PbZrO4 (space group #88) by r2SCAN → density 8.24 g/cm³, energy above competing phases 47 meV/atom, cohesive energy 5.62 eV/atom
NaH2Cl (space group #194) by HSE06 → calculated least direct gap 6.48 eV